r2SCAN+rVV10 run on BaSrNiZn (R3m) finished: plasma frequency = 2.57 eV, rms Fermi velocity = 4.03 ×10⁵ m/s, resistivity times mean free path = 32.6 ×10⁻¹⁶ Ω m², lowest plasma frequency = 2.54 eV, highest plasma frequency = 2.62 eV, resistivity times mean free path along best axis = 32.2 ×10⁻¹⁶ Ω m²
DFT (r2SCAN) run on TiNb6Pt intermetallic (Amm2, no. 38) finished: plasma frequency = 5.05 eV, rms Fermi velocity = 4.12 ×10⁵ m/s, resistivity times mean free path = 8.89 ×10⁻¹⁶ Ω m², lowest plasma frequency = 4.54 eV, highest plasma frequency = 5.73 eV, resistivity times mean free path along best axis = 7.54 ×10⁻¹⁶ Ω m²
DFT (r2SCAN) run on AsF12Rb6 (R-3, no. 148) finished: plasma frequency = 0.35 eV, rms Fermi velocity = 0.41 ×10⁵ m/s, resistivity times mean free path = 177 ×10⁻¹⁶ Ω m², lowest plasma frequency = 0.29 eV, highest plasma frequency = 0.44 eV, resistivity times mean free path along best axis = 120 ×10⁻¹⁶ Ω m²
DFT (r2SCAN) run on MgCuAl3 intermetallic (Pnma, no. 62) finished: plasma frequency = 5.33 eV, rms Fermi velocity = 8.66 ×10⁵ m/s, resistivity times mean free path = 15.8 ×10⁻¹⁶ Ω m², lowest plasma frequency = 4.21 eV, highest plasma frequency = 6.87 eV, resistivity times mean free path along best axis = 9.79 ×10⁻¹⁶ Ω m²
DFT (r2SCAN) run on Ca2MgAg3Ga4 intermetallic (P-4m2, no. 115) finished: plasma frequency = 6.15 eV, rms Fermi velocity = 8.20 ×10⁵ m/s, resistivity times mean free path = 11.0 ×10⁻¹⁶ Ω m², lowest plasma frequency = 5.31 eV, highest plasma frequency = 6.53 eV, resistivity times mean free path along best axis = 9.55 ×10⁻¹⁶ Ω m²
DFT (r2SCAN) run on Sr5AgIn4 intermetallic (P4/mmm, no. 123) finished: plasma frequency = 4.86 eV, rms Fermi velocity = 7.32 ×10⁵ m/s, resistivity times mean free path = 16.2 ×10⁻¹⁶ Ω m², lowest plasma frequency = 4.32 eV, highest plasma frequency = 5.10 eV, resistivity times mean free path along best axis = 14.5 ×10⁻¹⁶ Ω m²
DFT (r2SCAN) run on Y2MoCrC3 (Cm) finished: plasma frequency = 2.37 eV, rms Fermi velocity = 2.74 ×10⁵ m/s, resistivity times mean free path = 26.0 ×10⁻¹⁶ Ω m², lowest plasma frequency = 1.44 eV, highest plasma frequency = 3.06 eV, resistivity times mean free path along best axis = 16.8 ×10⁻¹⁶ Ω m²
DFT (r2SCAN) run on AgAu5Sn6 intermetallic (C2/m, no. 12) finished: plasma frequency = 7.39 eV, rms Fermi velocity = 10.9 ×10⁵ m/s, resistivity times mean free path = 10.3 ×10⁻¹⁶ Ω m², lowest plasma frequency = 7.00 eV, highest plasma frequency = 7.95 eV, resistivity times mean free path along best axis = 9.03 ×10⁻¹⁶ Ω m²
DFT (r2SCAN) run on Nb2CuZn intermetallic (P4/mmm, no. 123) finished: plasma frequency = 6.03 eV, rms Fermi velocity = 6.08 ×10⁵ m/s, resistivity times mean free path = 8.72 ×10⁻¹⁶ Ω m², lowest plasma frequency = 4.37 eV, highest plasma frequency = 6.71 eV, resistivity times mean free path along best axis = 6.95 ×10⁻¹⁶ Ω m²
DFT (r2SCAN) run on Sc2Ni3Cu intermetallic (P6_3/mmc, no. 194) finished: plasma frequency = 3.23 eV, rms Fermi velocity = 3.26 ×10⁵ m/s, resistivity times mean free path = 16.4 ×10⁻¹⁶ Ω m², lowest plasma frequency = 2.64 eV, highest plasma frequency = 4.16 eV, resistivity times mean free path along best axis = 10.1 ×10⁻¹⁶ Ω m²
DFT (r2SCAN) run on rubidium silver mercury fluoride Rb2AgHgF6 (Fm-3m, no. 225) finished: plasma frequency = 1.40 eV, rms Fermi velocity = 2.47 ×10⁵ m/s, resistivity times mean free path = 63.7 ×10⁻¹⁶ Ω m²
DFT (r2SCAN) run on NiIrZn (I4mm) finished: plasma frequency = 4.56 eV, rms Fermi velocity = 3.81 ×10⁵ m/s, resistivity times mean free path = 11.4 ×10⁻¹⁶ Ω m², lowest plasma frequency = 2.12 eV, highest plasma frequency = 5.38 eV, resistivity times mean free path along best axis = 8.33 ×10⁻¹⁶ Ω m²
r2SCAN+rVV10 run on strontium scandium bismuth sulfide Sr2Sc2Bi2S (I4/mmm, no. 139) finished: plasma frequency = 2.22 eV, rms Fermi velocity = 2.94 ×10⁵ m/s, resistivity times mean free path = 32.2 ×10⁻¹⁶ Ω m², lowest plasma frequency = 1.43 eV, highest plasma frequency = 2.52 eV, resistivity times mean free path along best axis = 25.4 ×10⁻¹⁶ Ω m²
DFT (r2SCAN) run on Mn2AlC (R3m) finished: plasma frequency = 2.74 eV, rms Fermi velocity = 3.04 ×10⁵ m/s, resistivity times mean free path = 21.4 ×10⁻¹⁶ Ω m², lowest plasma frequency = 2.32 eV, highest plasma frequency = 2.93 eV, resistivity times mean free path along best axis = 20.5 ×10⁻¹⁶ Ω m²
r2SCAN+U+rVV10 run on cesium barium manganese iodide CsBaMn2I8 (P-3, no. 147) finished: plasma frequency = 0.78 eV, rms Fermi velocity = 1.31 ×10⁵ m/s, resistivity times mean free path = 118 ×10⁻¹⁶ Ω m², lowest plasma frequency = 0.26 eV, highest plasma frequency = 0.93 eV, resistivity times mean free path along best axis = 82.2 ×10⁻¹⁶ Ω m²
DFT (r2SCAN) run on Sc5Ag4Au intermetallic (P4/mmm, no. 123) finished: plasma frequency = 5.07 eV, rms Fermi velocity = 5.43 ×10⁵ m/s, resistivity times mean free path = 10.7 ×10⁻¹⁶ Ω m², lowest plasma frequency = 4.68 eV, highest plasma frequency = 5.26 eV, resistivity times mean free path along best axis = 9.86 ×10⁻¹⁶ Ω m²
DFT (r2SCAN) run on Yb2Cu2Al intermetallic (Immm, no. 71) finished: plasma frequency = 3.49 eV, rms Fermi velocity = 3.29 ×10⁵ m/s, resistivity times mean free path = 14.3 ×10⁻¹⁶ Ω m², lowest plasma frequency = 3.12 eV, highest plasma frequency = 4.01 eV, resistivity times mean free path along best axis = 11.5 ×10⁻¹⁶ Ω m²
r2SCAN+U run on uranium plutonium fluoride UPu2F8 (C2/m, no. 12) finished: plasma frequency = 0.36 eV, rms Fermi velocity = 0.28 ×10⁵ m/s, resistivity times mean free path = 111 ×10⁻¹⁶ Ω m², lowest plasma frequency = 0.21 eV, highest plasma frequency = 0.50 eV, resistivity times mean free path along best axis = 59.7 ×10⁻¹⁶ Ω m²
DFT (r2SCAN) run on calcium ruthenium gold nitride Ca2RuAuN (P4/mmm, no. 123) finished: plasma frequency = 4.94 eV, rms Fermi velocity = 6.92 ×10⁵ m/s, resistivity times mean free path = 14.5 ×10⁻¹⁶ Ω m², lowest plasma frequency = 2.84 eV, highest plasma frequency = 7.55 eV, resistivity times mean free path along best axis = 6.44 ×10⁻¹⁶ Ω m²
DFT (r2SCAN) run on HfPd2Ga2 intermetallic (Pmmn, no. 59) finished: plasma frequency = 3.86 eV, rms Fermi velocity = 4.72 ×10⁵ m/s, resistivity times mean free path = 16.4 ×10⁻¹⁶ Ω m², lowest plasma frequency = 2.38 eV, highest plasma frequency = 4.96 eV, resistivity times mean free path along best axis = 10.2 ×10⁻¹⁶ Ω m²
DFT (r2SCAN) run on Ti2PdPt5 intermetallic (Pbam, no. 55) finished: plasma frequency = 2.43 eV, rms Fermi velocity = 4.25 ×10⁵ m/s, resistivity times mean free path = 43.5 ×10⁻¹⁶ Ω m², lowest plasma frequency = 2.41 eV, highest plasma frequency = 2.44 eV, resistivity times mean free path along best axis = 42.7 ×10⁻¹⁶ Ω m²
DFT (r2SCAN) run on Fe2RhPd intermetallic (P4/mmm, no. 123) finished: plasma frequency = 6.15 eV, rms Fermi velocity = 5.06 ×10⁵ m/s, resistivity times mean free path = 8.77 ×10⁻¹⁶ Ω m², lowest plasma frequency = 5.86 eV, highest plasma frequency = 6.68 eV, resistivity times mean free path along best axis = 7.62 ×10⁻¹⁶ Ω m²
DFT (r2SCAN) run on LaPt4Zn (F-43m) finished: plasma frequency = 4.00 eV, rms Fermi velocity = 5.65 ×10⁵ m/s, resistivity times mean free path = 18.5 ×10⁻¹⁶ Ω m²
DFT (r2SCAN) run on SrMg2Sn4 (C2/c) finished: plasma frequency = 3.08 eV, rms Fermi velocity = 4.97 ×10⁵ m/s, resistivity times mean free path = 28.3 ×10⁻¹⁶ Ω m², lowest plasma frequency = 2.50 eV, highest plasma frequency = 3.73 eV, resistivity times mean free path along best axis = 20.4 ×10⁻¹⁶ Ω m²